DFT results

| formula | symmetry | case | lab value | method | result |
|---|---|---|---|---|---|
| chalcopyrite CuGaS2 | I-42d | - | electronic permittivity = 6.15 (298 K), refractive index = 2.67 (chalcopyrite), size of the birefringence = 0.0057 (ne < no) | HSE06 | electronic contribution to the dielectric constant 6.47; optical index n 2.54; Δn 0.001; electronic zero-frequency reflectivity R(0) 0.190; electronic polarizability α_e 11.5 Å³ per formula unit |
| Mg4P6N12Se | I-43m | electrons | - | HSE06 + spin-orbit coupling | thermopower at 900 K for a doping level of 1e+18 cm⁻³ -545 μV K⁻¹; thermopower at 900 K for a doping level of 1e+19 cm⁻³ -349 μV K⁻¹; thermopower at 900 K for a doping level of 1e+20 cm⁻³ -167 μV K⁻¹ |